Computed values

- ordered Zr₀.₇₅Ti₀.₂₅Se₂ [P-43m]: r2SCAN-L (remark: doubtful) me* 0.71 m0
- BaAgNaSe₂ [Cmme]: r2SCAN+D3(BJ) me* 0.19 m0
- BaAgAlF6 [P312], at 3 GPa: LDA me* 0.59 m0
- Rh2I5Br [Cm]: optPBE-vdW me* 0.94 m0
- NaInHfF₆ [P312], +3% (10-10) biaxial strain: HSE (remark: doubtful) me* 1.00 m0
- 3R-molybdenum diselenide, under uniaxial strain of +1% in the [0001] direction: LAK me* 0.59 m0; vs observed: MoSe2 (P63/mmc): electron mass 0.8 m_e (monolayer)
- Cd6S2SeTe3 [Cm]: AM05 me* 0.07 m0
- C₄H₁₆B₅NO₁₁ [P1], +1.5% (001) biaxial strain, out-of-plane dimension fixed: HSE12 me* 0.73 m0
- Li₂HgSiS₂Se₂ [Fmm2]: r²SCAN me* 0.22 m0
- zirconium molybdate [P-3m1]: r2SCAN+rVV10 me* 0.86 m0
- C₆H₄BrPO₂ [P1], P = 2 GPa: rVV10 me* 1.27 m0
- C₂₂H₁₄N₂O₂S [C2/c]: HSE06+D3(BJ) (remark: doubtful) me* 3.57 m0